First-principles data

Q: What does PBEsol give for the point defect Li_C in diamond (C) (1 out of 54)?
A: The substitution energy E_sub is 8.04 eV.

Q: What does LDA give for a (001) slab of Ti2Ag (No. 139) (film 17.8 angstroms in thickness)?
A: The mean nearest-neighbor separation is 2.784 angstrom, the slab thickness d between the centres of the outermost atoms is 15.74 angstrom and the minimum distance between any two atoms is 2.742 angstrom.

Task: estimate the PBE+D3(BJ) result for a sheet of alpha-SnO (P4/nmm) (2 layers).
Answer: cleavage energy Ecl 0.57 J m-2

Q: What does PET-OMat-S (machine-learned potential) give for Mg3Zn2CdTe6 (Cm)?
A: The bulk modulus B is 36 GPa.

Q: What does PBE+D3(BJ) give for a sheet of 3R-WS2 (R3m) (1 layer)?
A: The cleavage energy Ecl is 0.55 J m-2.

Task: estimate the PBE+D3(BJ) result for a nanosheet of PdTa2S3Se3 (No. 8) (1L).
Answer: E_form -0.70 eV/atom

Q: What does rVV10 give for a nanosheet of GaAsP2Se6 (No. 146) (2 monolayers)?
A: The EA is 4.53 eV.

Task: estimate the HSE06@PBE result for CsPbBr3 (No. 140).
Answer: calculated VBM–CBM gap 2.51 eV

Task: estimate the vdW-DF result for a (110) slab of AlAs (film 10.0 angstroms in thickness).
Answer: ionization potential (IP) 5.34 eV
As measured, AlAs (F-43m) has an ionisation energy of 6 eV.

Task: estimate the PBE result for the neutral point defect V_Si (next to 1 Co and 5 Pt) in CoPt3Si4 (No. 6) (supercell size: 32 atoms, reference: pure elements).
Answer: ΔEf 1.75 eV

Task: estimate the RPBE result for TiSnS4 (No. 74) (remark: doubtful: it includes the strain energy of another functional's geometry).
Answer: E_form -0.65 eV/atom

Q: What does HSE06@PBE give for WMo3Se6Te2 (No. 6)?
A: The calculated VBM–CBM gap is 1.18 eV.